Computed values

tetragonal CuWBa2O6 [I4/mmm, No. 139] (under biaxial strain of +1% in the (001) plane) was studied in PBEsol, where its density of states N(E) averaged over approximately E_F ± 0.2 eV equals 0.201 states/eV per atom, its spin polarisation of the electronic states near the Fermi level equals -58.89 %, its highest spin magnetic moment among all atomic sites equals 0.598 μB, its strain energy per atom equals 1.008 meV atom⁻¹ and its average in-plane normal stress (+ tensile, − compressive) equals 0.370 GPa.